Bi2GeS4 (R-3m, No. 166)
functional: r²SCAN+rVV10
magnetic moment: 0.00 μ_B/atom

NbZrO3N (P-1, No. 2)
functional: r²SCAN with the gap of HSE06, with independent particles
Im(ñ) of the film at 532 nm: 0.00
n_film(532 nm): 2.66